Computed values

AgSeCl<sub>4</sub> (space group C2/c, no. 15)
functional: r2SCAN+rVV10
mean electron mass: 0.94 m_e